DFT results

DFT (LDA) run on parallel bilayer of HfS2 midway between AbC AbC and AbC BcA stacking, registry given bottom first, anions in caps (remark: not checked against measurements) finished: stacking energy relative to AbC AbC = 31.12 meV per unit cell, vertical separation between the closest atomic planes of neighboring layers = 2.976 Å
optB86b-vdW run on a parallel bilayer of HfSe2 in AbC CaB stacking, sites lettered from the bottom, anions in capitals (remark: not checked against measurements; sensitive to the choice of valence shells) finished: stacking energy relative to AbC AbC = 86.88 meV per unit cell, vertical separation between the closest atomic planes of neighboring layers = 3.626 Å
r²SCAN+rVV10 run on parallel bilayer of SnS2 with its upper layer shifted 1/6 of the cell's long diagonal from AbC CaB stacking, sites lettered from the bottom, anions in capitals, AbC AbC is at 1/3 (remark: not checked against measurements) finished: stacking energy relative to AbC AbC = 47.74 meV per unit cell, vertical separation between the closest atomic planes of neighboring layers = 3.480 Å
DFT (LDA) run on parallel bilayer of PtSe2 on HfS2 midway between AbC AbC and AbC BcA stacking, site letters run upward, cations lowercase and anions uppercase, layers constrained to equal in-plane lattice constants (remark: not checked against measurements) finished: stacking energy relative to AbC AbC = 30.75 meV per unit cell, vertical separation between the closest atomic planes of neighboring layers = 2.986 Å, electrostatic potential offset between vacuum plateaus (top minus bottom) = 56.5 mV
optB86b-vdW run on a parallel bilayer of HfSe2 on ZrSe2 midway between AbC AbC and AbC BcA stacking, sites lettered from the bottom, anions in capitals, strained to a common lattice (remark: not checked against measurements; sensitive to the choice of valence shells) finished: stacking energy relative to AbC AbC = 32.70 meV per unit cell, vertical separation between the closest atomic planes of neighboring layers = 3.179 Å
r²SCAN+rVV10 run on parallel bilayer of PtSe2 on SnS2 with its upper layer shifted 7/12 of the cell's long diagonal from AbC CaB stacking, sites lettered from the bottom, anions in capitals, strained to a common lattice, AbC AbC is at 1/3 (remark: not checked against measurements) finished: stacking energy relative to AbC AbC = 4.70 meV per unit cell, vertical separation between the closest atomic planes of neighboring layers = 3.124 Å, electrostatic potential offset between vacuum plateaus (top minus bottom) = -5.5 mV
HSE06-D3(BJ) on r²SCAN+rVV10 geometries run on a parallel bilayer of SnSe2 on ZrSe2 in AbC BcA stacking, sites lettered from the bottom, anions in capitals, strained to a common lattice (remark: not checked against measurements; sensitive to the layer spacing, which this method didn't relax) finished: stacking energy relative to AbC AbC = 29.23 meV per unit cell
DFT (LDA) run on parallel bilayer of ZrSe2 in AbC CaB stacking, registry given bottom first, anions in caps (remark: not checked against measurements; rough, as the gap is nearly or fully closed) finished: stacking energy relative to AbC AbC = 93.46 meV per unit cell, vertical separation between the closest atomic planes of neighboring layers = 3.426 Å
r²SCAN+rVV10 run on a parallel bilayer of PtSe2 on HfSe2 with its upper layer shifted 5/6 of the cell's long diagonal from AbC CaB stacking, sites lettered from the bottom, anions in capitals, strained to a common lattice, AbC AbC is at 1/3 (remark: not checked against measurements) finished: stacking energy relative to AbC AbC = 61.07 meV per unit cell, vertical separation between the closest atomic planes of neighboring layers = 3.497 Å, electrostatic potential offset between vacuum plateaus (top minus bottom) = 29.3 mV
rev-vdW-DF2 run on parallel bilayer PtSe2 with AbC BcA stacking, registry given bottom first, anions in caps (remark: not checked against measurements; sensitive to the choice of valence shells) finished: stacking energy relative to AbC AbC = 54.52 meV per unit cell, vertical separation between the closest atomic planes of neighboring layers = 3.055 Å
r²SCAN+rVV10 run on a parallel bilayer of SnS2 on HfS2 with its upper layer shifted 5/12 of the cell's long diagonal from AbC CaB stacking, sites lettered from the bottom, anions in capitals, strained to a common lattice, AbC AbC is at 1/3 (remark: not checked against measurements) finished: stacking energy relative to AbC AbC = 9.59 meV per unit cell, vertical separation between the closest atomic planes of neighboring layers = 3.113 Å, electrostatic potential offset between vacuum plateaus (top minus bottom) = -7.3 mV
optB86b-vdW run on a parallel bilayer of SnS2 on ZrS2 in AbC BcA stacking, sites lettered from the bottom, anions in capitals, strained to a common lattice (remark: not checked against measurements; sensitive to the choice of valence shells) finished: stacking energy relative to AbC AbC = 18.27 meV per unit cell, vertical separation between the closest atomic planes of neighboring layers = 3.035 Å